cubic rhodium aluminide (RhAl) [Pm-3m], (110)[1-11] shear loading, all other σij = 0 by r²SCAN → distance between the Rh-Rh neighbours that the load stretches most (at 17.5% shear strain) 3.297 Å, distance between the Rh-Rh neighbours that the load stretches most (at 21% shear strain) 3.360 Å, distance between the Rh-Rh neighbours that the load stretches most (at 24.5% shear strain) 3.420 Å, distance between the Rh-Rh neighbours that the load stretches most (at 28% shear strain) 3.477 Å, distance between the Rh-Rh neighbours that the load stretches most (at 31.5% shear strain) 3.531 Å